Computed values

1. wolframite-type ScTaO4, molybdenum-on-tantalum substitution, 1 in 4: PBEsol substitution energy 4.0 eV